{"formula": "AlHf₃N", "sg": "Cmcm, #63", "case": "r2SCAN cell and atomic positions, with b > c > a", "xc": "r2SCAN with spin–orbit coupling + Boltzmann transport with a constant mean free path", "remark": "not checked against measurements", "transverse ordinary magnetoresistance Δρ/ρ_0 (three-axis mean, B × mean free path = 100 T·nm) [%]": 1.7, "transverse ordinary magnetoresistance Δρ/ρ_0 (three-axis mean, B × mean free path = 1000 T·nm) [%]": 56, "longitudinal orbital MR (three-axis average, field × mean free path = 100 T nm) [%]": 0.63, "longitudinal orbital MR (three-axis average, field × mean free path = 1000 T nm) [%]": 15}
{"formula": "CoIn₅Y", "sg": "P4/mmm, #123", "case": "r2SCAN-relaxed structure", "xc": "r2SCAN + Boltzmann transport with a constant mean free path", "remark": "not checked against measurements", "transverse ordinary magnetoresistance Δρ/ρ_0 (three-axis mean, B × mean free path = 100 T·nm) [%]": 1.8, "transverse ordinary magnetoresistance Δρ/ρ_0 (three-axis mean, B × mean free path = 1000 T·nm) [%]": 43, "longitudinal orbital MR (three-axis average, field × mean free path = 100 T nm) [%]": 0.48, "longitudinal orbital MR (three-axis average, field × mean free path = 1000 T nm) [%]": 9.6}
{"formula": "Ca₅CdCu₂", "sg": "I4/mcm, #140", "case": "r2SCAN-relaxed structure", "xc": "PBEsol + Boltzmann transport with a constant mean free path", "remark": "not checked against measurements", "transverse ordinary magnetoresistance Δρ/ρ_0 (three-axis mean, B × mean free path = 100 T·nm) [%]": 6.0, "transverse ordinary magnetoresistance Δρ/ρ_0 (three-axis mean, B × mean free path = 1000 T·nm) [%]": 130, "longitudinal orbital MR (three-axis average, field × mean free path = 100 T nm) [%]": 3.1, "longitudinal orbital MR (three-axis average, field × mean free path = 1000 T nm) [%]": 48}
{"formula": "NbPS", "sg": "Immm, #71", "case": "r2SCAN-relaxed structure, a < b < c", "xc": "LAK + Boltzmann transport with a constant mean free path", "remark": "not checked against measurements", "transverse ordinary magnetoresistance Δρ/ρ_0 (three-axis mean, B × mean free path = 100 T·nm) [%]": 1.2, "transverse ordinary magnetoresistance Δρ/ρ_0 (three-axis mean, B × mean free path = 1000 T·nm) [%]": 43, "longitudinal orbital MR (three-axis average, field × mean free path = 100 T nm) [%]": 0.37, "longitudinal orbital MR (three-axis average, field × mean free path = 1000 T nm) [%]": 9.7}